Q: What does DFT (r2SCAN) give for Hf₃NiPdAuAl₃ (P6̄, #174)?
A: The interband ε2 at 3 eV is 15 and the interband ε2 at 5 eV is 9.8.

Q: What does DFT (r2SCAN) give for Zr₂VZnN (P4/mmm, #123)?
A: The interband ε2 at 0.5 eV is 31, the interband ε2 at 0.75 eV is 32, the interband ε2 at 1 eV is 35, the interband ε2 at 1.25 eV is 27, the interband ε2 at 1.5 eV is 22 and the interband ε2 at 2 eV is 28.

Q: What does r2SCAN+rVV10 give for Ca6IrTe2 (P-62m)?
A: The interband ε2 at 3 eV is 6.4 and the interband ε2 at 5 eV is 7.7.

Task: estimate the r2SCAN+rVV10 result for La₃SnSb (Cmmm, #65).
Answer: interband ε2 at 3 eV 12 and interband ε2 at 5 eV 8.2

Task: estimate the DFT (r2SCAN) result for Au₂PbBi (Amm2, #38).
Answer: interband ε2 at 3 eV 13 and interband ε2 at 5 eV 4.8

Task: estimate the DFT (r2SCAN) result for Li₂La₃Pb₄ (C2/m, #12).
Answer: interband ε2 at 0.5 eV 31, interband ε2 at 0.75 eV 19, interband ε2 at 1 eV 19, interband ε2 at 1.25 eV 21, interband ε2 at 1.5 eV 23 and interband ε2 at 2 eV 18

Task: estimate the DFT (r2SCAN) result for YVB₄ (P6/mmm, #191).
Answer: interband ε2 at 3 eV 14 and interband ε2 at 5 eV 8.1

Task: estimate the DFT (r2SCAN) result for Sr₅Rh₂Zn₅ (C2/m, #12).
Answer: interband ε2 at 3 eV 7.4 and interband ε2 at 5 eV 2.7

Task: estimate the r2SCAN+rVV10 result for Y₆SbTe₂Se₃ (C2/m, #12).
Answer: interband ε2 at 3 eV 4.7 and interband ε2 at 5 eV 7.6

Q: What does DFT (r2SCAN) give for Ca3Ag2Sn (P-3m1)?
A: The interband ε2 at 3 eV is 9.3 and the interband ε2 at 5 eV is 4.5.

Task: estimate the DFT (r2SCAN) result for Zr₄Rh₇Ga₆ (Im3̄m, #229).
Answer: interband ε2 at 0.5 eV 44, interband ε2 at 0.75 eV 23, interband ε2 at 1 eV 24, interband ε2 at 1.25 eV 23, interband ε2 at 1.5 eV 29 and interband ε2 at 2 eV 25

Task: estimate the DFT (r2SCAN) result for Cu₂Ag₅ (C2/m, #12).
Answer: interband ε2 at 3 eV 3.9 and interband ε2 at 5 eV 4.0

Task: estimate the DFT (r2SCAN) result for Ca₃Cd₂In (Cmmm, #65).
Answer: interband ε2 at 3 eV 6.4 and interband ε2 at 5 eV 3.2

Task: estimate the DFT (r2SCAN) result for TbFeSi (P4/nmm, #129).
Answer: interband ε2 at 3 eV 11 and interband ε2 at 5 eV 8.6

Task: estimate the DFT (r2SCAN) result for Ni₂In₃ (P3̄m1, #164).
Answer: interband ε2 at 0.5 eV 24, interband ε2 at 0.75 eV 9.9, interband ε2 at 1 eV 18, interband ε2 at 1.25 eV 18, interband ε2 at 1.5 eV 20 and interband ε2 at 2 eV 21

Q: What does DFT (r2SCAN) give for NbMoSi (P6̄2m, #189)?
A: The interband ε2 at 3 eV is 24 and the interband ε2 at 5 eV is 11.

Q: What does DFT (r2SCAN) give for Mn₂Ni (I4₁/amd, #141)?
A: The interband ε2 at 0.5 eV is 39, the interband ε2 at 0.75 eV is 32, the interband ε2 at 1 eV is 28, the interband ε2 at 1.25 eV is 27, the interband ε2 at 1.5 eV is 26 and the interband ε2 at 2 eV is 32.

Task: estimate the DFT (r2SCAN) result for CuAuAl (I4mm, #107).
Answer: interband ε2 at 3 eV 14 and interband ε2 at 5 eV 5.1

Task: estimate the DFT (r2SCAN) result for LaPt₂ZnGa (I4̄m2, #119).
Answer: interband ε2 at 3 eV 14 and interband ε2 at 5 eV 6.5

Q: What does DFT (r2SCAN) give for Zr3Ni (Cmcm)?
A: The interband ε2 at 3 eV is 16 and the interband ε2 at 5 eV is 9.2.

Q: What does DFT (r2SCAN) give for Ba₂Au₃Al₅ (Ibam, #72)?
A: The interband ε2 at 0.5 eV is 70, the interband ε2 at 0.75 eV is 38, the interband ε2 at 1 eV is 33, the interband ε2 at 1.25 eV is 29, the interband ε2 at 1.5 eV is 23 and the interband ε2 at 2 eV is 13.

Q: What does r2SCAN+rVV10 give for InTa3Se6 (P63/mcm)?
A: The interband ε2 at 0.5 eV is 5.6, the interband ε2 at 0.75 eV is 1.3, the interband ε2 at 1 eV is 0.64, the interband ε2 at 1.25 eV is 0.44, the interband ε2 at 1.5 eV is 0.40 and the interband ε2 at 2 eV is 3.6.

Task: estimate the DFT (r2SCAN) result for ScTiCu4GaAl (P4/mmm).
Answer: interband ε2 at 3 eV 15 and interband ε2 at 5 eV 12

Q: What does DFT (r2SCAN) give for LaY2Ga6 (P6/mmm)?
A: The interband ε2 at 0.5 eV is 10, the interband ε2 at 0.75 eV is 9.3, the interband ε2 at 1 eV is 10, the interband ε2 at 1.25 eV is 14, the interband ε2 at 1.5 eV is 20 and the interband ε2 at 2 eV is 20.

Q: What does DFT (r2SCAN) give for BaPt2Zn9 (I41/amd)?
A: The interband ε2 at 3 eV is 12 and the interband ε2 at 5 eV is 5.2.

Q: What does DFT (r2SCAN) give for Hf3ZrGe2 (Fmm2)?
A: The interband ε2 at 3 eV is 16 and the interband ε2 at 5 eV is 9.7.

Task: estimate the DFT (r2SCAN) result for VW₂Mo (F4̄3m, #216).
Answer: interband ε2 at 0.5 eV 32, interband ε2 at 0.75 eV 31, interband ε2 at 1 eV 37, interband ε2 at 1.25 eV 35, interband ε2 at 1.5 eV 32 and interband ε2 at 2 eV 25

Q: What does DFT (r2SCAN) give for Mg₃ZrCd₄ (P4/mmm, #123)?
A: The interband ε2 at 0.5 eV is 29, the interband ε2 at 0.75 eV is 29, the interband ε2 at 1 eV is 34, the interband ε2 at 1.25 eV is 42, the interband ε2 at 1.5 eV is 35 and the interband ε2 at 2 eV is 23.

Task: estimate the DFT (r2SCAN) result for Ti₄Mo₂C₃P₃ (C2/c, #15).
Answer: interband ε2 at 0.5 eV 51, interband ε2 at 0.75 eV 42, interband ε2 at 1 eV 36, interband ε2 at 1.25 eV 31, interband ε2 at 1.5 eV 27 and interband ε2 at 2 eV 22

Q: What does DFT (r2SCAN) give for RhPtZnAl (P4mm, #99)?
A: The interband ε2 at 0.5 eV is 74, the interband ε2 at 0.75 eV is 45, the interband ε2 at 1 eV is 24, the interband ε2 at 1.25 eV is 20, the interband ε2 at 1.5 eV is 17 and the interband ε2 at 2 eV is 15.

Task: estimate the DFT (r2SCAN) result for La₂Pt₆CuB (R3̄m, #166).
Answer: interband ε2 at 0.5 eV 41, interband ε2 at 0.75 eV 39, interband ε2 at 1 eV 29, interband ε2 at 1.25 eV 22, interband ε2 at 1.5 eV 26 and interband ε2 at 2 eV 24

Q: What does DFT (r2SCAN) give for Y6Cu5Ga (Cmmm)?
A: The interband ε2 at 0.5 eV is 79, the interband ε2 at 0.75 eV is 52, the interband ε2 at 1 eV is 31, the interband ε2 at 1.25 eV is 16, the interband ε2 at 1.5 eV is 11 and the interband ε2 at 2 eV is 9.2.